crystal & symmetry & method & result \\
\hline
Ba3FeUSe6 & R-3c, no. 167 & r2SCAN+rVV10 & number of 5p electrons per barium atom in filled states 6.0; band center ε_5p − E_VBM of occupied Ba states -13.12 eV; number of 3d electrons per iron atom in filled states 6.3; band center ε_3d − E_VBM of occupied Fe states -3.39 eV; number of 6d electrons per uranium atom in filled states 2.5; number of 5f electrons per uranium atom in filled states 2.9 \\
C8H8CuF6N4Sb & P-1, no. 2 & r2SCAN+rVV10 & number of 3d electrons per copper atom in filled states 9.6; band center ε_3d − E_VBM of occupied Cu states -0.94 eV; number of 5s electrons per antimony atom in filled states 0.6; band center ε_5s − E_VBM of occupied Sb states -10.71 eV; number of 5p electrons per antimony atom in filled states 0.8; band center ε_5p − E_VBM of occupied Sb states -7.55 eV \\
C32H28N2S4 & P-1 & r2SCAN+rVV10 & number of 3p electrons per sulfur atom in filled states 4.0; band center ε_3p − E_VBM of occupied S states -2.72 eV \\
YAu2ZnGa2 & P-3m1, no. 164 & DFT (r2SCAN) & number of 4d electrons per yttrium atom in filled states 2.2; yttrium 4d band centre (filled states only, Fermi level at zero) -2.57 eV; number of 5d electrons per gold atom in filled states 9.6; gold 5d band centre (filled states only, Fermi level at zero) -5.40 eV; number of 3d electrons per zinc atom in filled states 10; zinc 3d band centre (filled states only, Fermi level at zero) -7.79 eV \\
BaZn2AlSn & I4mm, no. 107 & DFT (r2SCAN) & number of 5s electrons per tin atom in filled states 1.6; tin 5s band centre (filled states only, Fermi level at zero) -7.34 eV; number of 5p electrons per tin atom in filled states 3.8; tin 5p band centre (filled states only, Fermi level at zero) -2.26 eV \\
Ru2ZnAl3 & P4/mmm, no. 123 & DFT (r2SCAN) & number of 4d electrons per ruthenium atom in filled states 7.7; ruthenium 4d band centre (filled states only, Fermi level at zero) -2.47 eV; number of 3d electrons per zinc atom in filled states 9.9; zinc 3d band centre (filled states only, Fermi level at zero) -7.99 eV; number of 3p electrons per aluminum atom in filled states 2.2; aluminum 3p band centre (filled states only, Fermi level at zero) -4.13 eV \\
PuMgRuRh & F-43m, no. 216 & DFT (r2SCAN) & number of 4d electrons per rhodium atom in filled states 8.3; rhodium 4d band centre (filled states only, Fermi level at zero) -2.85 eV \\
CaYMg6 & Amm2 & DFT (r2SCAN) & number of 4d electrons per yttrium atom in filled states 2.9; yttrium 4d band centre (filled states only, Fermi level at zero) -1.13 eV \\
Y2Au3In5 & Cmc2_1, no. 36 & DFT (r2SCAN) & number of 5p electrons per indium atom in filled states 2.2; indium 5p band centre (filled states only, Fermi level at zero) -3.25 eV \\
LiAgYCl5 & C2/c & r2SCAN+rVV10 & number of 4d electrons per silver atom in filled states 9.9; band center ε_4d − E_VBM of occupied Ag states -1.68 eV; number of 4d electrons per yttrium atom in filled states 1.6; number of 3p electrons per chlorine atom in filled states 5.5; band center ε_3p − E_VBM of occupied Cl states -2.53 eV \\
Ti2Ni2Zn3 & R-3m, no. 166 & DFT (r2SCAN) & number of 3d electrons per titanium atom in filled states 3.2; titanium 3d band centre (filled states only, Fermi level at zero) -2.06 eV; number of 3d electrons per nickel atom in filled states 8.9; nickel 3d band centre (filled states only, Fermi level at zero) -2.56 eV; number of 3d electrons per zinc atom in filled states 9.9; zinc 3d band centre (filled states only, Fermi level at zero) -7.58 eV \\
Y2PtAg & P2_1/m, no. 11 & DFT (r2SCAN) & number of 4d electrons per yttrium atom in filled states 2.0; yttrium 4d band centre (filled states only, Fermi level at zero) -2.27 eV; number of 5d electrons per platinum atom in filled states 9.0; platinum 5d band centre (filled states only, Fermi level at zero) -3.43 eV; number of 4d electrons per silver atom in filled states 9.7; silver 4d band centre (filled states only, Fermi level at zero) -5.61 eV \\
GdCrOS2 & C2/m, no. 12 & DFT (r2SCAN) & number of 5d electrons per gadolinium atom in filled states 1.3; band center ε_5d − E_VBM of occupied Gd states -3.93 eV; number of 4f electrons per gadolinium atom in filled states 7.1; band center ε_4f − E_VBM of occupied Gd states -4.64 eV; number of 3d electrons per chromium atom in filled states 4.4; band center ε_3d − E_VBM of occupied Cr states -2.52 eV \\
Ba7BrClF12 & P-6, no. 174 & DFT (r2SCAN) & number of 5p electrons per barium atom in filled states 5.9; band center ε_5p − E_VBM of occupied Ba states -9.52 eV; number of 4p electrons per bromine atom in filled states 5.8; band center ε_4p − E_VBM of occupied Br states -0.31 eV; number of 3p electrons per chlorine atom in filled states 5.8; band center ε_3p − E_VBM of occupied Cl states -0.95 eV \\
YFe4Ga8 & I4/mmm, no. 139 & DFT (r2SCAN) & number of 4p electrons per gallium atom in filled states 2.2; gallium 4p band centre (filled states only, Fermi level at zero) -4.09 eV \\
PdIr2O6 & P321, no. 150 & DFT (r2SCAN) & number of 4d electrons per palladium atom in filled states 8.0; band center ε_4d − E_VBM of occupied Pd states -4.54 eV; number of 5d electrons per iridium atom in filled states 6.7; band center ε_5d − E_VBM of occupied Ir states -3.84 eV; number of 2p electrons per oxygen atom in filled states 4.8; band center ε_2p − E_VBM of occupied O states -5.02 eV \\
Sr5Ag4Zn & P4/mmm, no. 123 & DFT (r2SCAN) & number of 4d electrons per silver atom in filled states 9.9; silver 4d band centre (filled states only, Fermi level at zero) -4.93 eV; number of 3d electrons per zinc atom in filled states 10; zinc 3d band centre (filled states only, Fermi level at zero) -7.18 eV \\
B2 ErAu & - & DFT (r2SCAN) & number of 5d electrons per erbium atom in filled states 2.2; erbium 5d band centre (filled states only, Fermi level at zero) -2.84 eV; number of 5d electrons per gold atom in filled states 9.6; gold 5d band centre (filled states only, Fermi level at zero) -5.18 eV \\
Nb2Pt3 & Immm, no. 71 & DFT (r2SCAN) & number of 4d electrons per niobium atom in filled states 4.2; niobium 4d band centre (filled states only, Fermi level at zero) -2.82 eV; number of 5d electrons per platinum atom in filled states 8.8; platinum 5d band centre (filled states only, Fermi level at zero) -3.97 eV \\
ZrAs8O18 & C2/c & DFT (r2SCAN) & number of 2p electrons per oxygen atom in filled states 4.9; band center ε_2p − E_VBM of occupied O states -3.02 eV \\
Ba3PbI2 & C2/c & r2SCAN+rVV10 & number of 5p electrons per barium atom in filled states 6.0; barium 5p band centre (filled states only, Fermi level at zero) -14.43 eV; number of 6s electrons per lead atom in filled states 1.8; lead 6s band centre (filled states only, Fermi level at zero) -7.57 eV; number of 6p electrons per lead atom in filled states 4.5; lead 6p band centre (filled states only, Fermi level at zero) -0.66 eV \\
SrCo6O11 & P6_3/mmc, no. 194 & r2SCAN+U & number of 3d electrons per cobalt atom in filled states 7.0; band center ε_3d − E_VBM of occupied Co states -3.18 eV; number of 2p electrons per oxygen atom in filled states 5.0; band center ε_2p − E_VBM of occupied O states -3.68 eV \\
Mg30MnVO32 & P4/mmm, no. 123 & r2SCAN+U & number of 3d electrons per manganese atom in filled states 5.2; band center ε_3d − E_VBM of occupied Mn states -3.63 eV; number of 3d electrons per vanadium atom in filled states 3.6; band center ε_3d − E_VBM of occupied V states -1.07 eV; number of 2p electrons per oxygen atom in filled states 5.5; band center ε_2p − E_VBM of occupied O states -4.87 eV \\
Cs2Zn3PuF12 & C2/m, no. 12 & r2SCAN+U & number of 5p electrons per cesium atom in filled states 6.0; band center ε_5p − E_VBM of occupied Cs states -6.77 eV; number of 3d electrons per zinc atom in filled states 9.9; band center ε_3d − E_VBM of occupied Zn states -3.66 eV; number of 6d electrons per plutonium atom in filled states 1.1; band center ε_6d − E_VBM of occupied Pu states -4.98 eV \\